Calculated properties

compound & symmetry & theory & ρ [g/cc] & energy above the lowest-energy combination of other phases [meV per atom] & crystal binding energy relative to isolated atoms [eV/atom] \\
\hline
Nb₄O₅ & #137 & DFT (r2SCAN) & 7.02 & 14 & 6.85 \\